| Compound | Space group | Theory | Bulk modulus B [GPa] |
|---|---|---|---|
| Pt₅BaSi | P4/mmm, #123 | r2SCAN | 143 |